DFT results

formula  space group  system  measured  functional  remark  result
rutile VO₂  -  (100) surface, 6.8 Å slab  VO2 (P21/c): work function = 4.81 eV  r2SCAN  -  workfunction 6.00 eV
NbMoSSe3  P3m1  neutral Se-on-S antisite, 24-atom cell  -  PBE+D3(BJ)  -  mean outward displacement of first-shell atoms from the defect site 0.062 Å; maximum change in position of a host atom 0.066 Å
HfZrB₄  Immm, #71  -  -  PBE  -  V/N 10.1 Å³/atom
W2MoGeSi5  P1  Pb substituting for Ge, 1 in 4  -  PBEsol  -  ΔE_sub 3.06 eV
Mg6P3Br2Cl  R32  -  -  PET-OMAD-S+D3(BJ) (machine-learned potential)  -  V/N 22.7 Å³/atom
LiAg  R-3m, #166  (10-10) surface, 5.9 Å slab  -  PBE  -  mean nearest-neighbor separation 2.702 Å; height difference between the highest and lowest nuclei in the film 5.056 Å; shortest interatomic contact 2.623 Å
Si₅C₃  P-43m, #215  -  -  PBEsol  -  ρ 2.935 g/cc; mean nearest-neighbor separation 1.986 Å; a-axis lattice constant 4.639 Å; average distance d_avg from C to the 4 nearest atoms 1.958 Å
V₄GaS₈  F-43m, #216  (001) surface, 4.8 Å slab  -  LDA  doubtful: it includes the strain energy of another functional's geometry  surface energy σ 0.66 J/m2
Co2Al  P-3m1  neutral Al vacancy, 36-atom cell, Al-rich  -  LDA  doubtful: it includes the strain energy of another functional's geometry  defect formation enthalpy ΔH_f 3.60 eV
Sc2AlBP4  Cm  -  -  r2SCAN  -  incompressibility 83 GPa
D022 VNi₃  -  (100) surface, 7.0 Å slab  -  PBEsol  -  surface energy σ 3.01 J/m2
β-MoGe₂  I4/mmm, #139  (110) surface, 9.4 Å slab  -  PET-OMAD-S (machine-learned potential)  -  surface energy σ 1.64 J/m2
1T-TaS2  P-3m1  sheet, 1 layer  -  PBE  doubtful: it includes the strain energy of another functional's geometry  E_form -1.11 eV atom⁻¹
HfZrCN  P4/mmm, #123  (110) surface, 9.2 Å slab  -  PBEsol  -  mean nearest-neighbor separation 2.207 Å; height difference between the highest and lowest nuclei in the film 7.019 Å; shortest interatomic contact 2.104 Å
Tl₂VCS  P-6m2, #187  (11-20) surface, 5.1 Å slab  -  r2SCAN+rVV10  -  electron affinity χ 3.58 eV
CoNiGe2  Pmc21  Li substituting for Co, 12.5% Li  -  LDA  -  a-axis lattice constant 3.255 Å; b 5.831 Å; unit-cell edge length c 5.317 Å; doped-site bond distance d_avg, averaged over the 10 nearest neighbours 2.552 Å; ΔV_atom/V_atom 0.518 %